## PbSbAsO6 [P312, No. 149]
LAK results
me*: 0.39 m₀

## K6InAs3 [P21/m]
PBE results
remark: doubtful: the gap is so narrow that the bands may be inverted
me*: 0.12 m₀

## Pb6S5Se [C2/m, No. 12]
PBE results
remark: doubtful
me*: 0.13 m₀

## AgAuRe2O8 [I-4]
LDA results
me*: 0.80 m₀